Calculated properties

MACE-MPA-0 (machine-learned potential) predicts that RuCoNi2 (P-6m2) has a shear modulus (Hill average) of 109.7 GPa, a Young's modulus (Hill average) of 282.5 GPa, an elastic constant C11 of 388.8 GPa, an elastic constant C12 of 184.9 GPa, an elastic constant C13 of 107.1 GPa and an elastic constant C33 of 425.6 GPa. PET-OMat-S (machine-learned potential) gives Zr$_2$Al$_2$Si$_2$C$_5$ (R-3m, No. 166) a shear modulus (Hill average) of 123.3 GPa, a Young's modulus (Hill average) of 302.6 GPa, an elastic constant C11 of 359.7 GPa, an elastic constant C12 of 128.9 GPa, an elastic constant C13 of 104.6 GPa and an elastic constant C33 of 285.0 GPa. PBEsol predicts that CsAuZnTe$_2$ (Cmme, No. 67) has a shear modulus (Hill average) of 4.92 GPa, a Young's modulus (Hill average) of 13.60 GPa and a Poisson's ratio (Hill average) of 0.381. PET-MAD-S 1.6 (machine-learned potential) predicts that K$_2$NaNbSe$_4$ (I-42m, No. 121) has a shear modulus (Hill average) of 6.08 GPa, a Young's modulus (Hill average) of 16.44 GPa, an elastic constant C11 of 40.55 GPa, an elastic constant C12 of 7.74 GPa, an elastic constant C13 of 7.12 GPa and an elastic constant C33 of 41.42 GPa. PET-OMat-S (machine-learned potential) predicts that CoPt$_2$Cu (P4/mmm, No. 123) has a shear modulus (Hill average) of 78.78 GPa, a Young's modulus (Hill average) of 207.2 GPa, an elastic constant C11 of 329.5 GPa, an elastic constant C12 of 92.92 GPa, an elastic constant C13 of 149.7 GPa and an elastic constant C33 of 238.2 GPa. r2SCAN predicts that V$_2$OH$_4$ (C2/m, No. 12) has a shear modulus (Hill average) of 81.24 GPa, a Young's modulus (Hill average) of 207.0 GPa, a Poisson's ratio (Hill average) of 0.274, a longitudinal speed of sound in a polycrystal of 7.933 km/s, a transverse speed of sound in a polycrystal of 4.426 km/s and an elastic Debye temperature of 767.9 K. MACE-MPA-0 (machine-learned potential) predicts that Ba$_3$HfZrO$_7$ (Cmcm, No. 63) has a shear modulus (Hill average) of 65.33 GPa, a Young's modulus (Hill average) of 166.4 GPa, a highest zone-centre vibration of the computed cell of 740.0 cm⁻¹, an energy of mixing from Ba3Hf2O7 and Ba3Zr2O7 in the I4/mmm structure of 0.318 meV/atom, a Poisson's ratio (Hill average) of 0.274 and a longitudinal speed of sound in a polycrystal of 5.607 km/s. SevenNet-0 (machine-learned potential) gives MgRh$_4$In$_3$ (I4/mmm, No. 139) a shear modulus (Hill average) of 40.61 GPa, a Young's modulus (Hill average) of 111.8 GPa, an elastic constant C11 of 222.0 GPa, an elastic constant C12 of 95.34 GPa, an elastic constant C13 of 136.3 GPa and an elastic constant C33 of 180.5 GPa. PET-OMat-S (machine-learned potential) gives VCo3Se4 (P-43m) a shear modulus (Hill average) of 6.64 GPa, a Young's modulus (Hill average) of 18.68 GPa, an elastic constant C11 of 52.78 GPa, an elastic constant C12 of 23.82 GPa, an elastic constant C44 of 3.70 GPa and a Poisson's ratio (Hill average) of 0.407. PET-OMat-S (machine-learned potential) gives ordered ZrPtSi$_{0.75}$Ge$_{0.25}$ (Pm, No. 6) a shear modulus (Hill average) of 88.51 GPa, a Young's modulus (Hill average) of 227.4 GPa, a highest zone-centre vibration of the computed cell of 365.5 cm⁻¹, an energy of mixing from ZrPtSi and ZrPtGe in the Pnma structure of -1.892 meV/atom, a Poisson's ratio (Hill average) of 0.285 and a longitudinal speed of sound in a polycrystal of 5.229 km/s. MACE-MPA-0 (machine-learned potential) predicts that IrCo$_8$ (I4/mmm, No. 139) has a shear modulus (Hill average) of 112.2 GPa, a Young's modulus (Hill average) of 285.3 GPa, an elastic constant C11 of 383.2 GPa, an elastic constant C12 of 87.00 GPa, an elastic constant C13 of 155.9 GPa and an elastic constant C33 of 304.4 GPa. PET-OMat-S (machine-learned potential) predicts that Na2TlPS4 (I-42m) (remark: doubtful: the cell is unstable against strain in DFT) has a shear modulus (Hill average) of 5.79 GPa, a Young's modulus (Hill average) of 16.10 GPa, an elastic constant C11 of 46.18 GPa, an elastic constant C12 of 16.94 GPa, an elastic constant C13 of 17.56 GPa and an elastic constant C33 of 28.58 GPa. EAM (force field) gives Ti$_4$Fe$_5$Al (P4/mmm, No. 123) a shear modulus (Hill average) of 47.82 GPa, a Young's modulus (Hill average) of 126.6 GPa, an elastic constant C11 of 150.9 GPa, an elastic constant C12 of 105.7 GPa, an elastic constant C13 of 105.5 GPa and an elastic constant C33 of 143.6 GPa. EAM (force field) gives Cu$_5$Co$_2$PtNi$_6$ (Cm, No. 8) a shear modulus (Hill average) of 65.04 GPa, a Young's modulus (Hill average) of 170.5 GPa, a highest zone-centre vibration of the computed cell of 295.0 cm⁻¹, a Poisson's ratio (Hill average) of 0.311, a longitudinal speed of sound in a polycrystal of 4.819 km/s and a transverse speed of sound in a polycrystal of 2.526 km/s. r2SCAN predicts that K$_2$BeGeCl$_6$ (R3, No. 146) has a shear modulus (Hill average) of 3.07 GPa, a Young's modulus (Hill average) of 8.31 GPa, an elastic constant C11 of 17.85 GPa, an elastic constant C12 of 10.18 GPa, an elastic constant C13 of 7.45 GPa and an elastic constant C33 of 8.57 GPa. r2SCAN predicts that ordered Al$_{0.5}$In$_{0.5}$O (I4mm, No. 107) has a shear modulus (Hill average) of 43.05 GPa, a Young's modulus (Hill average) of 115.0 GPa, an energy of mixing from InO and AlO in the I4/mmm structure of -37.52 meV/atom and a Poisson's ratio (Hill average) of 0.335. PET-OMat-S (machine-learned potential) predicts that Fe2CoAl (F-43m) has a shear modulus (Hill average) of 90.83 GPa, a Young's modulus (Hill average) of 234.4 GPa, an elastic constant C11 of 247.5 GPa, an elastic constant C12 of 155.6 GPa, an elastic constant C44 of 143.0 GPa and a Poisson's ratio (Hill average) of 0.290. MACE-MPA-0 (machine-learned potential) predicts that RuCo$_2$PtAl$_4$ (R-3m, No. 166) has a shear modulus (Hill average) of 81.07 GPa, a Young's modulus (Hill average) of 212.3 GPa, an elastic constant C11 of 315.1 GPa, an elastic constant C12 of 135.4 GPa, an elastic constant C13 of 110.7 GPa and an elastic constant C33 of 327.1 GPa. HSE06 gives Sr$_2$PoS (P4/mmm, No. 123) a shear modulus (Hill average) of 24.48 GPa, a Young's modulus (Hill average) of 60.36 GPa, an energy of mixing from SrPo and SrS in the Fm-3m structure of 150.2 meV/atom, a Poisson's ratio (Hill average) of 0.233, a longitudinal speed of sound in a polycrystal of 3.729 km/s and a transverse speed of sound in a polycrystal of 2.200 km/s. PET-MAD-S 1.6 (machine-learned potential) gives CaAl$_2$Se$_4$ (I422, No. 97) a shear modulus (Hill average) of 19.92 GPa, a Young's modulus (Hill average) of 51.30 GPa, an elastic constant C11 of 50.00 GPa, an elastic constant C12 of 36.78 GPa, an elastic constant C13 of 20.66 GPa and an elastic constant C33 of 117.0 GPa. MACE-MPA-0+D3(BJ) (machine-learned potential) gives BaPdO$_3$ (C2/m, No. 12) a shear modulus (Hill average) of 27.29 GPa, a Young's modulus (Hill average) of 72.37 GPa, a Poisson's ratio (Hill average) of 0.326, a longitudinal speed of sound in a polycrystal of 4.055 km/s, a transverse speed of sound in a polycrystal of 2.061 km/s and an elastic Debye temperature of 278.4 K. SevenNet-0 (machine-learned potential) predicts that Y$_2$Ga$_2$Se (R-3m, No. 166) has a shear modulus (Hill average) of 21.27 GPa, a Young's modulus (Hill average) of 57.65 GPa, an elastic constant C11 of 97.92 GPa, an elastic constant C12 of 54.01 GPa, an elastic constant C13 of 54.27 GPa and an elastic constant C33 of 79.83 GPa. PET-MAD-S 1.6 (machine-learned potential) predicts that Sc$_5$Sb$_4$S (I4/mmm, No. 139) has a shear modulus (Hill average) of 35.66 GPa, a Young's modulus (Hill average) of 91.01 GPa, an elastic constant C11 of 114.7 GPa, an elastic constant C12 of 62.82 GPa, an elastic constant C13 of 26.00 GPa and an elastic constant C33 of 151.2 GPa. MACE-MPA-0 (machine-learned potential) gives Ca$_4$Ag$_2$Ga (R-3m, No. 166) a shear modulus (Hill average) of 15.97 GPa, a Young's modulus (Hill average) of 40.15 GPa, an elastic constant C11 of 50.58 GPa, an elastic constant C12 of 20.52 GPa, an elastic constant C13 of 15.51 GPa and an elastic constant C33 of 44.68 GPa.